MgCd2SeSTe (Cm, #8) by r²SCAN+SOC -> CBM effective mass 0.16 m_0
SrGa2S4 (strontium thiogallate) (I422, #97) by r²SCAN+D3(BJ)-ATM -> CBM effective mass 0.43 m_0
ordered Ga0.2Al0.8N (R3m, #160) by GAM -> CBM effective mass 0.28 m_0
AuAlTe2 (I-42d, #122) by r²SCAN+SOC -> CBM effective mass 0.07 m_0
CsYSeTe (R3m, #160) by r2SCAN -> CBM effective mass 0.53 m_0
MgPb3O4 (P-43m) by SCAN -> CBM effective mass 0.78 m_0
InAl2Ga4P4Sb3 (Cm, #8) by r2SCAN -> CBM effective mass 0.28 m_0
Ca6SSe5 (C2/m, #12) by r2SCAN (remark: doubtful) -> CBM effective mass 0.40 m_0
LiLuTe2 (R-3m, #166) by r²SCAN-L -> CBM effective mass 0.41 m_0
ordered Cd0.25Zn0.75Te0.75S0.25 (Amm2, #38) by r2SCAN -> CBM effective mass 0.14 m_0
TlVBr6 (C2/m, #12) by vdW-DF-cx -> CBM effective mass 1.27 m_0
MgHg2STe2 (P3m1) by rMGGAC -> CBM effective mass 0.12 m_0
ordered Na0.5Cs0.5BaCl3 (R3, #146) by LMBJ -> CBM effective mass 2.34 m_0
RbAgTe (P-6m2, #187) by MN15-L -> CBM effective mass 0.09 m_0
ordered ZnS0.5Se0.25Te0.25 (I-4, #82) by PBEsol -> CBM effective mass 0.12 m_0
Ge2F2IBr (Cc) by r²SCAN+rVV10 -> CBM effective mass 0.55 m_0